Calculated properties

Q: What does PBEsol give for a dilute Nb impurity in ditungsten carbide in Pbcn, no. 60?
A: The solution enthalpy ΔH_sol of niobium is -0.98 eV, the dissolution energy of niobium at saturation is -0.11 eV and the lattice volume change per dissolved niobium atom is 1.6 Å³.

Q: What does r2SCAN give for a dilute Nb impurity in Zr₃InN in Cmcm, no. 63?
A: The solution enthalpy ΔH_sol of niobium is 0.37 eV, the dissolution energy of niobium at saturation is 0.37 eV and the lattice volume change per dissolved niobium atom is -4.1 Å³.

Task: estimate the r2SCAN result for a dilute Nb impurity in GaTi₈N₄ in I4/m, no. 87.
Answer: solution enthalpy ΔH_sol of niobium -0.32 eV, dissolution energy of niobium at saturation -0.32 eV and lattice volume change per dissolved niobium atom 3.2 Å³

Task: estimate the r2SCAN result for a dilute Nb impurity in Ru₃Si in P4/mmm, no. 123.
Answer: solution enthalpy ΔH_sol of niobium -1.75 eV, dissolution energy of niobium at saturation -0.64 eV and lattice volume change per dissolved niobium atom 3.5 Å³

Q: What does r2SCAN give for a dilute Nb impurity in Hf₆N in P3̄1m, no. 162?
A: The solution enthalpy ΔH_sol of niobium is 0.50 eV, the dissolution energy of niobium at saturation is 0.50 eV and the lattice volume change per dissolved niobium atom is -4.1 Å³.

Q: What does r2SCAN give for a dilute Nb solute in Hf3CN2 in Immm?
A: The solution enthalpy ΔH_sol of niobium is -0.80 eV, the dissolution energy of niobium at saturation is 0.18 eV and the lattice volume change per dissolved niobium atom is -1.5 Å³.

Task: estimate the r2SCAN result for a dilute Nb impurity in Ti₄GaN₂ in Cmcm, no. 63.
Answer: solution enthalpy ΔH_sol of niobium 0.05 eV, dissolution energy of niobium at saturation 0.29 eV and lattice volume change per dissolved niobium atom 1.9 Å³

Task: estimate the r2SCAN result for a dilute Nb solute in Hf2Zr2N3 in C2/m.
Answer: solution enthalpy ΔH_sol of niobium 0.64 eV, dissolution energy of niobium at saturation 0.64 eV and lattice volume change per dissolved niobium atom -2.3 Å³